- Fe2CoAu (Pmmm, orthorhombic): EAM (force field) G_Hill 41.16 GPa, isotropic Young's modulus in the Voigt–Reuss–Hill (VRH) scheme 112.9 GPa, Poisson's ratio (Hill) 0.372, longitudinal wave velocity of the polycrystalline aggregate 4.117 km s⁻¹, transverse wave speed cT in a polycrystalline solid 1.858 km s⁻¹, elastic Debye temperature θD 266.7 K
- Si5C3 (P-43m, cubic): PBEsol G_Hill 114.3 GPa, isotropic Young's modulus in the Voigt–Reuss–Hill (VRH) scheme 278.6 GPa, C11 278.3 GPa, C12 108.1 GPa, C44 139.3 GPa, Poisson's ratio (Hill) 0.218
- LaYNb2O8 (C2, monoclinic): MACE-MPA-0 (machine-learned potential) G_Hill 47.62 GPa, isotropic Young's modulus in the Voigt–Reuss–Hill (VRH) scheme 126.2 GPa, highest phonon frequency at q = 0 for the cell used in the calculation 766.6 1/cm, Poisson's ratio (Hill) 0.325, longitudinal wave velocity of the polycrystalline aggregate 5.774 km s⁻¹, transverse wave speed cT in a polycrystalline solid 2.938 km s⁻¹
- Al8AsPSb6 (Amm2): PET-OMAD-S+D3(BJ) (machine-learned potential) G_Hill 29.69 GPa, isotropic Young's modulus in the Voigt–Reuss–Hill (VRH) scheme 76.46 GPa, highest phonon frequency at q = 0 for the cell used in the calculation 397.6 1/cm, mixing energy relative to Al4PSb3 and Al4AsSb3 in the Pmm2 structure 0.237 meV per atom, Poisson's ratio (Hill) 0.288, HV (empirical estimate) 4.483 GPa
- Ba4HfTiZr2O12 (I4/mmm, tetragonal): MACE-MPA-0 (machine-learned potential) G_Hill 90.72 GPa, isotropic Young's modulus in the Voigt–Reuss–Hill (VRH) scheme 227.8 GPa, highest phonon frequency at q = 0 for the cell used in the calculation 783.4 1/cm, mixing energy relative to Ba2HfZrO6 and Ba2TiZrO6 in the P4/mmm structure 0.403 meV per atom, Poisson's ratio (Hill) 0.256, longitudinal wave velocity of the polycrystalline aggregate 6.526 km s⁻¹
- CdHg2ZnS4 (Amm2, orthorhombic): PBEsol G_Hill 19.32 GPa, isotropic Young's modulus in the Voigt–Reuss–Hill (VRH) scheme 52.65 GPa, highest phonon frequency at q = 0 for the cell used in the calculation 305.9 1/cm, mixing energy relative to Cd3ZnS4 and Hg3ZnS4 in the Amm2 structure -0.203 meV per atom, Poisson's ratio (Hill) 0.363, longitudinal wave velocity of the polycrystalline aggregate 3.802 km s⁻¹
- Li3Cl2I (I4/mmm, tetragonal): PBEsol+D3(BJ) G_Hill 18.23 GPa, isotropic Young's modulus in the Voigt–Reuss–Hill (VRH) scheme 45.88 GPa, C11 60.75 GPa, C12 15.61 GPa, C13 16.65 GPa, C33 65.81 GPa
- YSc2AlN4 (Cmmm, orthorhombic): PET-OMat-S (machine-learned potential) G_Hill 119.3 GPa, isotropic Young's modulus in the Voigt–Reuss–Hill (VRH) scheme 294.9 GPa, highest phonon frequency at q = 0 for the cell used in the calculation 625.5 1/cm, Poisson's ratio (Hill) 0.236, longitudinal wave velocity of the polycrystalline aggregate 8.576 km s⁻¹, transverse wave speed cT in a polycrystalline solid 5.042 km s⁻¹